{"formula": "Ce3Sc4O12", "sg": "R3", "xc": "r2SCAN", "average volume per atom [Å3/atom]": 12.9}
{"formula": "NaCl-type ruthenium monohydride", "xc": "PBE", "bulk modulus B [GPa]": 276}
{"formula": "Ba2CdBeTe4", "sg": "I-42m", "xc": "HSE06", "calculated band gap [eV]": 1.64}
{"formula": "La2BrCl2", "sg": "#160", "xc": "HSEsol", "average volume per atom [Å3/atom]": 28.4}
{"formula": "Mg3AlBN4", "sg": "P2/m", "xc": "HSE06", "calculated band gap [eV]": 3.68}
{"formula": "HgZr2O4F2", "sg": "#44", "xc": "r2SCANh", "formation energy from the elements [eV/atom]": -3.08}
{"formula": "calcium titanium oxide", "sg": "#14", "xc": "r2SCAN", "density [g/cm3]": 3.52, "cohesive energy E_c [eV/atom]": 6.42, "measured": "CaTiO3 (Pnma): density 4.02 g/cm³ (298 K)"}
{"formula": "RbAu3S2", "sg": "#164", "xc": "r2SCAN+rVV10", "net magnetic moment μ [μB/atom]": 0.00}
{"formula": "Li3Fe4MoO8", "sg": "#12", "case": "transition: Curie", "xc": "r2SCAN+U fit to orders", "Curie-Weiss temperature from energy mapping [K]": 52}
{"formula": "YMg2Si", "sg": "Cmcm", "xc": "PBE", "average volume per atom [Å3/atom]": 22.2}
{"formula": "BaNiP2", "sg": "Cmcm", "xc": "r2SCAN", "density [g/cm3]": 4.32, "energy above the convex hull of competing phases [meV/atom]": 17, "cohesive energy E_c [eV/atom]": 4.29}
{"formula": "RbAlMoI7", "sg": "P21", "xc": "r2SCAN+rVV10", "density [g/cm3]": 4.49, "energy above the convex hull of competing phases [meV/atom]": 31, "cohesive energy E_c [eV/atom]": 2.87}